DFT results

According to HSE06, CsGaSe2-mC16 (C2/c) has a calculated least direct gap of 3.63 eV and a calculated band gap with spin-orbit coupling of 3.53 eV. According to PBEsol, the (10-12) facet of LiCu3 (#194) has a surface energy of 1.39 J/m2. According to r2SCAN+rVV10, KSr2Ni5Ge5 (P4/mmm) has a magnetic moment of 0.00 μB/atom. According to HSE06+D3, Pd4PtCu4Zn (R3m) has a calculated band gap of 0.00 eV. According to r²SCAN, the (101) facet of LuCo2P2 (#139) has a work function of 4.92 eV. At the r²SCAN level, the (101) facet of LiBaSrMg2AlN4 (#11) shows a surface energy of 0.79 J/m2. At the r2SCAN+rVV10 level, K2B5C4N3 (#38) shows a calculated band gap of 0.00 eV. At the r²SCAN level, TaNbAuN (Cmcm) shows a formation energy of -0.71 eV/atom. According to HSE06, CuSn2S4 (#212) has a calculated band gap of 0.41 eV. According to r²SCAN, the (001) facet of ordered WSe1.5S0.5 (#62) has a surface energy of 0.04 J/m2. At the the study of a defect (r2SCAN, against HSE06's band edges) level, a Mg-on-Sc substitution in ScRhO3 (#155) shows a dopant's formation energy in mid-gap of -0.64 eV. According to r2SCAN+rVV10, InSiS3 (#148) has a bulk modulus of 37 GPa.